First-principles data

Crystal & Case & Method & Remark & Shortest Sn–Te bond length for 5-coordinate Sn [Å] & max d(Sn-Te) for CN(Sn) = 5 [Å] & Shortest Ge–Te bond length for 5-coordinate Ge [Å] & max d(Ge-Te) for CN(Ge) = 5 [Å] \\
\hline
SnS-type Janus monolayer SnGeTe$_{2}$ having Ge–Te atoms on the top face and Sn–Te atoms on the bottom face & relaxed from a polar initial structure & r2SCAN+rVV10 & not checked against measurements & 2.89 & 3.34 & 2.72 & 3.52 \\